formula  case  method  remark  result
an isolated pair of neutral Na and Cu atoms  lowest electronic state found, relative to the separate atoms  scalar-relativistic CCSD(T)  not checked against measurements  interaction potential at an internuclear distance of 1.8 Å 0.261 eV; interaction potential at an internuclear distance of 2 Å -0.835 eV; interaction potential at an internuclear distance of 2.2 Å -1.366 eV
isolated neutral Na–Bi atom pair  lowest-energy state found, with respect to the isolated atoms  scalar-relativistic ωB97M-V  not checked against measurements; lacks spin-orbit coupling, which matters here  interaction potential at an internuclear distance of 2.6 Å -0.971 eV
isolated neutral Li–Hf atom pair  lowest-energy state found, with respect to the isolated atoms  scalar-relativistic LDA  not checked against measurements; lacks spin-orbit coupling, which matters here  interaction potential at an internuclear distance of 1.3 Å 7.745 eV; interaction potential at an internuclear distance of 1.4 Å 5.042 eV; interaction potential at an internuclear distance of 1.5 Å 3.323 eV; interaction potential at an internuclear distance of 1.6 Å 2.195 eV; interaction potential at an internuclear distance of 1.8 Å 0.868 eV; interaction potential at an internuclear distance of 2 Å -0.057 eV
an isolated pair of neutral C and Ta atoms  lowest electronic state found, relative to the separate atoms  scalar-relativistic ωB97M-V  not checked against measurements; lacks spin-orbit coupling, which matters here  interaction potential at an internuclear distance of 1.4 Å -1.246 eV; interaction potential at an internuclear distance of 1.5 Å -3.475 eV
isolated neutral N–Cd atom pair  lowest-energy state found, with respect to the isolated atoms  scalar-relativistic r2SCAN  not checked against measurements  interaction potential at an internuclear distance of 1.6 Å 2.833 eV; interaction potential at an internuclear distance of 1.8 Å 0.895 eV; interaction potential at an internuclear distance of 2 Å -0.025 eV; interaction potential at an internuclear distance of 2.2 Å -0.276 eV
isolated neutral Al–Ag atom pair  lowest-energy state found, with respect to the isolated atoms  scalar-relativistic LDA  not checked against measurements  interaction potential at an internuclear distance of 1.1 Å 61.03 eV; interaction potential at an internuclear distance of 1.2 Å 37.99 eV; interaction potential at an internuclear distance of 1.3 Å 23.58 eV; interaction potential at an internuclear distance of 1.4 Å 14.37 eV; interaction potential at an internuclear distance of 1.5 Å 8.403 eV; interaction potential at an internuclear distance of 1.6 Å 4.467 eV
an isolated pair of neutral F atoms  lowest electronic state found, relative to the separate atoms  scalar-relativistic ωB97M-V  not checked against measurements  interaction potential at an internuclear distance of 0.3 Å 862.4 eV; interaction potential at an internuclear distance of 0.35 Å 597.3 eV; interaction potential at an internuclear distance of 0.4 Å 418.3 eV; interaction potential at an internuclear distance of 0.45 Å 295.9 eV; interaction potential at an internuclear distance of 0.5 Å 211.3 eV; interaction potential at an internuclear distance of 0.6 Å 109.4 eV
an isolated pair of neutral Nb and Hf atoms  lowest electronic state found, relative to the separate atoms  scalar-relativistic Hartree-Fock  not checked against measurements; lacks spin-orbit coupling, which matters here  interaction potential at an internuclear distance of 1.1 Å 136.7 eV; interaction potential at an internuclear distance of 1.2 Å 86.65 eV; interaction potential at an internuclear distance of 1.3 Å 55.03 eV; interaction potential at an internuclear distance of 1.4 Å 34.92 eV; interaction potential at an internuclear distance of 1.5 Å 22.10 eV; interaction potential at an internuclear distance of 1.6 Å 13.59 eV
isolated neutral Li–Ta atom pair  lowest-energy state found, with respect to the isolated atoms  scalar-relativistic MP2  not checked against measurements; lacks spin-orbit coupling, which matters here  interaction potential at an internuclear distance of 2.2 Å -0.363 eV
an isolated pair of neutral Pd and Tl atoms  lowest electronic state found, relative to the separate atoms  scalar-relativistic MP2  not checked against measurements; lacks spin-orbit coupling, which matters here  interaction potential at an internuclear distance of 1.8 Å 6.852 eV; interaction potential at an internuclear distance of 2 Å 0.912 eV; interaction potential at an internuclear distance of 2.2 Å -1.305 eV; interaction potential at an internuclear distance of 2.4 Å -1.944 eV
isolated neutral Fe–Tl atom pair  lowest-energy state found, with respect to the isolated atoms  scalar-relativistic ωB97M-V  not checked against measurements; lacks spin-orbit coupling, which matters here  interaction potential at an internuclear distance of 1 Å 183.1 eV; interaction potential at an internuclear distance of 1.1 Å 119.3 eV; interaction potential at an internuclear distance of 1.2 Å 79.20 eV; interaction potential at an internuclear distance of 1.3 Å 53.02 eV; interaction potential at an internuclear distance of 1.4 Å 35.19 eV; interaction potential at an internuclear distance of 1.5 Å 23.09 eV
an isolated pair of neutral Kr and Ba atoms  lowest electronic state found, relative to the separate atoms  scalar-relativistic LDA  not checked against measurements  interaction potential at an internuclear distance of 0.8 Å 593.8 eV; interaction potential at an internuclear distance of 0.9 Å 381.0 eV; interaction potential at an internuclear distance of 1 Å 256.5 eV; interaction potential at an internuclear distance of 1.1 Å 178.2 eV; interaction potential at an internuclear distance of 1.2 Å 125.9 eV; interaction potential at an internuclear distance of 1.3 Å 89.30 eV
isolated neutral Sn–Lu atom pair  lowest-energy state found, with respect to the isolated atoms  scalar-relativistic r2SCAN  not checked against measurements  interaction potential at an internuclear distance of 2.6 Å -1.965 eV
isolated neutral Ga–Bi atom pair  lowest-energy state found, with respect to the isolated atoms  scalar-relativistic Hartree-Fock  not checked against measurements  interaction potential at an internuclear distance of 0.8 Å 575.7 eV; interaction potential at an internuclear distance of 0.9 Å 354.3 eV; interaction potential at an internuclear distance of 1 Å 219.4 eV
an isolated pair of neutral Ca and Cd atoms  lowest electronic state found, relative to the separate atoms  scalar-relativistic LDA  not checked against measurements  interaction potential at an internuclear distance of 0.25 Å 9922.7 eV; interaction potential at an internuclear distance of 0.3 Å 6585.2 eV; interaction potential at an internuclear distance of 0.35 Å 4430.4 eV; interaction potential at an internuclear distance of 0.4 Å 3104.6 eV; interaction potential at an internuclear distance of 0.45 Å 2247.1 eV; interaction potential at an internuclear distance of 0.5 Å 1670.4 eV
isolated neutral Pd–Bi atom pair  lowest-energy state found, with respect to the isolated atoms  scalar-relativistic PBE0  not checked against measurements; lacks spin-orbit coupling, which matters here  interaction potential at an internuclear distance of 2 Å 1.717 eV; interaction potential at an internuclear distance of 2.2 Å -0.594 eV; interaction potential at an internuclear distance of 2.4 Å -1.401 eV